Relaxed structures from a DFT study of a free-standing 1.24 nm thick (111) film of NiSi2 (Fm-3m); 12 atomic layers, both faces Si-terminated and cut 0.78 Å above the next Ni layer, with 8 N atoms/nm² adsorbed in an ordered layer on the top face

They can include metastable forms, forms that only their symmetry keeps from distorting, and reference structures, such as a clean host or a free molecule. Many lattices were held, and may come from another functional.

A film (1 N, 4 Ni and 8 Si atoms), relaxed in PBEsol:
13
Lattice="3.8064 0 0 1.9032 3.2965 0 0 0 25.9" pbc="T T F"
Si 3.881 2.154 7.573
Ni 1.978 1.055 8.284
Si 1.981 3.25 9.001
Si 1.999 1.042 10.584
Ni 2 3.239 11.356
Si 3.904 2.14 12.174
Si 2.01 3.233 13.713
Ni 3.921 2.13 14.478
Si 2.015 1.032 15.38
Si 3.882 2.152 16.845
Ni 1.905 1.096 17.67
Si 2.116 3.171 18.829
N 2.621 0.683 19.434

A film (1 N, 4 Ni and 8 Si atoms), relaxed in PBEsol:
13
Lattice="3.8064 0 0 1.9032 3.2965 0 0 0 25.9" pbc="T T F"
Si 3.862 2.256 7.542
Ni 1.959 1.158 8.253
Si 0.056 0.061 8.97
Si 1.96 1.158 10.553
Ni 0.057 0.059 11.325
Si 3.864 2.256 12.144
Si 0.059 0.059 13.683
Ni 3.865 2.264 14.448
Si 1.964 1.159 15.35
Si 3.867 2.205 16.816
Ni 1.969 1.019 17.64
Si 3.878 0.162 18.792
N 1.936 1.847 19.402

A film (1 N, 4 Ni and 8 Si atoms), relaxed in PBEsol:
13
Lattice="3.8064 0 0 1.9032 3.2965 0 0 0 25.9" pbc="T T F"
Si 3.797 2.204 7.605
Ni 1.895 1.104 8.315
Si 3.796 0.003 9.015
Si 1.879 1.104 10.606
Ni 3.781 0.006 11.376
Si 3.78 2.201 12.146
Si 5.676 3.292 13.732
Ni 3.773 2.19 14.452
Si 1.865 1.081 15.224
Si 3.752 2.069 16.988
Ni 1.854 1.031 17.429
Si 1.811 3.048 18.536
N 3.692 2.926 18.852

A film (1 N, 4 Ni and 8 Si atoms), relaxed in PBEsol:
13
Lattice="3.8064 0 0 1.9032 3.2965 0 0 0 25.9" pbc="T T F"
Si 3.763 2.242 7.501
Ni 1.859 1.143 8.213
Si 3.761 0.043 8.93
Si 1.857 1.142 10.513
Ni 3.761 0.044 11.286
Si 3.762 2.241 12.104
Si 3.761 0.043 13.643
Ni 3.754 2.237 14.408
Si 1.855 1.141 15.309
Si 3.8 2.264 16.775
Ni 1.972 1.208 17.599
Si 5.571 3.286 18.752
N 1.257 0.796 19.363

A film (1 N, 4 Ni and 8 Si atoms), relaxed in r2SCAN:
13
Lattice="3.8064 0 0 1.9032 3.2965 0 0 0 25.9" pbc="T T F"
Si 3.761 2.241 7.517
Ni 1.857 1.142 8.225
Si 3.76 0.043 8.93
Si 1.856 1.141 10.52
Ni 3.76 0.043 11.288
Si 3.761 2.241 12.103
Si 3.76 0.043 13.641
Ni 3.753 2.237 14.402
Si 1.854 1.14 15.309
Si 3.801 2.264 16.766
Ni 1.977 1.211 17.595
Si 5.588 3.296 18.732
N 1.247 0.79 19.368

A film (1 N, 4 Ni and 8 Si atoms), relaxed in PBEsol:
13
Lattice="3.8064 0 0 1.9032 3.2965 0 0 0 25.9" pbc="T T F"
Si 3.821 2.2 7.57
Ni 1.919 1.102 8.28
Si 0.017 0.004 8.978
Si 1.917 1.101 10.571
Ni 0.013 0.002 11.339
Si 3.821 2.2 12.108
Si 0.024 0.008 13.699
Ni 3.836 2.209 14.409
Si 1.937 1.113 15.194
Si 3.813 2.196 16.955
Ni 1.856 1.066 17.401
Si 0.118 0.062 18.509
N 3.079 1.772 18.825

A film (1 N, 4 Ni and 8 Si atoms), relaxed in r2SCAN:
13
Lattice="3.8064 0 0 1.9032 3.2965 0 0 0 25.9" pbc="T T F"
Si 3.888 2.239 7.58
Ni 1.984 1.14 8.294
Si 0.082 0.041 8.97
Si 1.985 1.14 10.576
Ni 0.08 0.04 11.337
Si 3.887 2.238 12.098
Si 0.095 0.049 13.704
Ni 3.91 2.251 14.38
Si 2.001 1.149 15.184
Si 3.663 2.109 17.009
Ni 1.698 0.974 17.378
Si 5.684 3.276 18.491
N 2.926 1.683 18.835
